PBEsol gives the polar Pca2₁ phase of Hf0.5Zr0.5O2 with 3.12 cat.% Ca and compensating vacancies on 1.56% of O sites (ε_xx = ε_yy = +3% referred to the polar phase's (001) plane, this phase's own lowest-energy orientation, one SQS realization, Zr16Hf15CaO63) (remark: not checked against measurements) an energy relative to the polar orthorhombic Pca2_1 film of -24.0 meV per formula unit.